rhombohedral barium manganite (space group R3m), +4.5% equibiaxial strain in (0001) by GGA-PBEsol => maximum site-projected spin moment 2.573 Bohr magnetons, energy relative to the unstrained structure 37.53 meV/atom, mean in-plane stress σ_∥ (positive = tensile) 10.13 GPa [experimental value: unstrained BaMnO3 (hexagonal, P63/mmc): ordered moment 3 μB (for Mn, 1.8 K)]
monoclinic ZnCoAsCl (space group Cm) by PBE+D3(BJ) (remark: not the ground state) => maximum site-projected spin moment 2.024 Bohr magnetons